We ran DFT-r2SCAN on TlPd2Se3(0001) surface (space group #164) (Tl-terminated, with 3 Se beneath) and found that its E_surf is 0.12 J m-2. We ran r2SCAN+U on the (001) surface of VP2O7 (space group P21) (ending in O (out of PO2) over PO (out of PO2) and O) and found that its E_surf is 0.72 J m-2. We ran DFT-r2SCAN on Sc3Au2Ga4(001) surface (space group #12) (Ga-terminated, with Sc beneath) and found that its E_surf is 1.13 J m-2. When SrCaYRuO6(010) surface (space group #7) (O-terminated, with O and Ca beneath) is calculated with DFT-r2SCAN, the E_surf is 1.31 J m-2. We ran DFT-r2SCAN on Sr2SnO4(001) surface (space group #138) (terminated by 2 O, with 2 Sr beneath) and found that its E_surf is 0.84 J m-2. We ran r2SCAN+U on rutile MnF2(100) surface (F-terminated, with Mn beneath) and found that its E_surf is 0.64 J m-2. When CoBi3(010) surface (space group #14) (Bi-terminated, with 2 Bi beneath) is calculated with r2SCAN+rVV10, the E_surf is 0.30 J m-2. We ran DFT-r2SCAN on corundum-type In2S3(10-11) surface (S-terminated, with In beneath) and found that its E_surf is 0.50 J m-2. When C4H4BrCsN2O3(001) surface (space group #14) (H-terminated, with O beneath) is calculated with r2SCAN+rVV10, the E_surf is 0.26 J m-2. We ran DFT-r2SCAN on Ca2TeO5(11-2) surface (space group #15) (O-terminated, with 2 O beneath) and found that its E_surf is 0.87 J m-2. When MnF3(11-1) surface (space group #15) (F-terminated, with 2 F beneath) is calculated with r2SCAN+U, the E_surf is 0.38 J m-2. We ran DFT-r2SCAN on CaZnO2(101) surface (space group #62) (Zn-terminated, with O beneath) and found that its E_surf is 1.05 J m-2. We ran DFT-r2SCAN on LuCu2Si2(103) surface (space group #139) (Cu-terminated, with Si beneath) and found that its E_surf is 1.45 J m-2. When rock-salt CrN(111) surface (space group #225) (terminated by a half layer of Cr, with N beneath) is calculated with DFT-r2SCAN, the E_surf is 3.19 J m-2. When AsTe(100) surface (space group #225) (AsTe-terminated, with AsTe beneath) is calculated with r2SCAN+rVV10, the E_surf is 0.38 J m-2. When YPdZn(001) surface (space group #62) (Y-terminated, with Pd beneath) is calculated with DFT-r2SCAN, the E_surf is 1.49 J m-2. When BaRh2Ge4S6(001) surface (space group #61) (GeS-terminated, with Ge beneath) is calculated with DFT-r2SCAN, the E_surf is 0.72 J m-2. We ran r2SCAN+rVV10 on BiSb2Te3(0001) surface (space group #164) (Te-terminated, with Bi beneath) and found that its E_surf is 0.16 J m-2. When CaZnSi2O6 clinopyroxene(110) surface (O-terminated, with Zn beneath) is calculated with DFT-r2SCAN, the E_surf is 0.91 J m-2. When Sr6Zn2N(010) surface (space group #14) (Sr-terminated, with Sr and Zn beneath) is calculated with DFT-r2SCAN, the E_surf is 0.46 J m-2. When the (100) surface of Au2Al (space group Pnnm) (ending in 2 Au over Au, 2 Au and 2 Al) is calculated with DFT-r2SCAN, the E_surf is 1.21 J m-2. We ran r2SCAN+rVV10 on orthorhombic TlI(001) surface (TlI-terminated, with TlI beneath) and found that its E_surf is 0.27 J m-2. We ran r2SCAN+rVV10 on KGdS2(10-14) surface (space group #166) (S-terminated, with KGd beneath) and found that its E_surf is 0.55 J m-2. When PrSc3(BO3)4(10-2) surface (space group #15) (terminated by a half layer of B4O12, with PrSc3 beneath) is calculated with DFT-r2SCAN, the E_surf is 1.38 J m-2. We ran r2SCAN+rVV10 on the (10-1) surface of AsS2 (space group P21) (ending in S over S and As2S2) and found that its E_surf is 0.21 J m-2. We ran r2SCAN+rVV10 on ordered In0.5Ga0.5As(110) surface (space group #122) (As-terminated, with InGa beneath) and found that its E_surf is 0.76 J m-2. We ran DFT-r2SCAN on CaNi4Sn2(310) surface (space group #140) (terminated by 2 Ni, with Sn beneath) and found that its E_surf is 1.19 J m-2. We ran r2SCAN+rVV10 on Sr3Te2S(10-10) surface (space group #164) (terminated by Sr (out of SrTe), with Te (out of SrTe) and SrS beneath) and found that its E_surf is 0.89 J m-2. When the (0001) surface of rhombohedral B4C (space group R-3m) (ending in 3 B over C) is calculated with DFT-r2SCAN, the E_surf is 3.58 J m-2. We ran DFT-r2SCAN on the (111) surface of SmZn (space group Pm-3m) (ending in half a plane of Zn over Sm) and found that its E_surf is 1.15 J m-2. We ran DFT-r2SCAN on SrNi2Si(001) surface (space group #59) (Sr-terminated, with Ni2Si beneath) and found that its E_surf is 0.75 J m-2. When AgCuTiTe3(010) surface (space group #12) (AgCuTiTe3-terminated, with AgCuTiTe3 beneath) is calculated with r2SCAN+rVV10, the E_surf is 0.51 J m-2.